Simulation summary

According to LAK on r2SCAN geometries, an O atom (bonded to 2 In and 2 Ga; 3.65 Å from the defect) at an O vacancy (charge +2; the missing O was bonded to 3 In and 1 Ga; nearest metals In at 2.1 Å, Ga at 2.3 Å, In at 2.5 Å, In at 3.0 Å and Ga at 3.3 Å) in amorphous InGaZnO₄ (remark: such values missed their lab check; a learned potential made the glass; includes a lasting rearrangement of the glass; the sign means little, as η is near 1) has a C_Q (e²qQ/h) of ¹⁷O of -1.03 MHz.